Simulation summary

[optB86b-vdW] GaSi3C3N [Pm], neutral C vacancy (site 3 of 3), 32-atom cell, from the pure elements (remark: doubtful: it includes the strain energy of another functional's geometry): formation enthalpy = 4.72 eV
[r²SCAN+SOC] AuCu2SiS4 [I-42m, #121], V_Si⁰ defect, 32-atom simulation cell (remark: doubtful: the average over energy may be far from the value at the Fermi level itself, and can even change the other way): electronic density of states near the Fermi level (within about 0.4 eV) = 0.588 states/eV per atom
[vdW-DF-C09] ScHfIrPd [F-43m], (110) surface, 9.2 Å film (remark: doubtful: it includes the strain energy of another functional's geometry): specific surface energy = 1.89 J/m2
[HSE03] Y2TiPt3Al4 [P-4m2]: electronic density of states near the Fermi level (within about 0.4 eV) = 0.584 states/eV per atom
[r2SCAN] Sc-Au-Zn-Sn compound Sc3Au3ZnSn2 [Amm2, #38]: computed energy band gap = 0.00 eV
[HSEsol] Pb3Sn2SSe4 [I4/mmm, #139], (100) slab, 8.5 Å thick: ionization potential = 4.81 eV
[r²SCAN+rVV10] Mg-Pt-Pd-Au compound MgPtPdAu [Pmmm, #47], Cd_Mg defect, 1-in-8 replacement: electronic density of states near the Fermi level (within about 0.4 eV) = 0.532 states/eV per atom
[HSE12s] lithium scandium tetrafluoride [I4_1/a, #88], (001) slab, 12.5 Å thick: computed lowest direct bandgap = 9.216 eV
[v2-sregTM] manganese cobalt germanide (MnCoGe) [P6_3/mmc, #194], vanadium-for-Mn substitution, doped with 8.33% vanadium (remark: doubtful): electronic density of states near the Fermi level (within about 0.4 eV) = 0.747 states/eV per atom, DOS spin polarization near E_F = -11.86 %, total magnetic moment per cell = 34.05 μB, maximum spin magnetic moment on a single atom = 2.827 μB
[HSE06] MgAgAs-type ErPtSb: maximum spin magnetic moment on a single atom = 2.984 μB
[r²SCAN+rVV10] Rh-Ni-Ga compound Rh3NiGa2 [P-3m1, #164]: electronic density of states near the Fermi level (within about 0.2 eV) = 0.488 states/eV per atom, DOS spin polarization near E_F = -60.74 %, maximum spin magnetic moment on a single atom = 1.046 μB
[r2SCAN] Mg-Ir-Cu compound Mg3Ir2Cu [Cmmm, #65], (100) slab, 4.3 Å thick: specific surface energy = 1.33 J/m2
[r2SCAN] Sr-Pd-In compound SrPdIn4 [P2_1/m, #11], Au_Pd defect, 1-in-4 replacement: a-axis lattice constant = 4.594 Å, lattice parameter b = 7.589 Å, cell length c = 8.878 Å, mean distance between the dopant and its 7 nearest neighbours = 2.850 Å, change in average atomic volume = 0.764 %
[PBEsol] niobium cobalt phosphide (NbCoP) [P31m, #157], V_P⁰ defect (9-fold site), pure-element reservoirs, 27-atom supercell: formation enthalpy = 2.77 eV
[r²SCAN+rVV10] BaCuAs [I41md], S substituting for As, 1 in 10: ΔE_sub = -0.67 eV
[HSE06] tetragonal CrK3O8 [I-42m], K-site Rb (12-fold site), 1-in-6 replacement: computed width of the largest electronic gap close to E_F = 3.954 eV, computed HOMO-LUMO gap = 3.954 eV, total magnetic moment per cell = 2 μB, maximum spin magnetic moment on a single atom = 1.226 μB
[PBEsol] wurtz-stannite Cu2CdSiS4, Cl_S defect (site 1 of 3), 1-in-16 replacement: ΔE_sub = 1.65 eV
[PET-OMAD-S (machine-learned potential)] ZrTi5Sn2 [Pmm2]: volume = 18.2 Å3/atom
[r²SCAN+SOC] Hf4NbC2N3 [I4mm, #107]: electronic density of states near the Fermi level (within about 0.2 eV) = 0.309 states/eV per atom
[r2SCAN] lanthanum rhodium phosphide (LaRh2P2) [P4/nmm, #129], (100) slab, 12.5 Å thick: specific surface energy = 1.01 J/m2
[HISS+SOC] Ca4BiTe2Br [I4/mmm, #139], (100) slab, 9.4 Å thick (remark: doubtful: it includes the strain energy of another functional's geometry): specific surface energy = 0.35 J/m2
[r²SCAN+D3(BJ)] VB2F8 [C2/m], O substituting for F (site 3 of 3), 12.5% O: a-axis lattice constant = 9.346 Å, lattice parameter b = 6.097 Å, cell length c = 4.599 Å, average distance from the impurity site to its closest neighbour = 1.413 Å, change in average atomic volume = -0.860 %
[r2SCAN] Nb3Al2C [P4132], Mn substituting for Nb, 1 in 12: a-axis lattice constant = 7.062 Å, mean distance between the dopant and its 2 nearest neighbours = 2.094 Å, change in average atomic volume = -1.267 %
[PBEsol] scandium cobalt carbide (ScCoC2) [P4/nmm, #129]: volume = 9.8 Å3/atom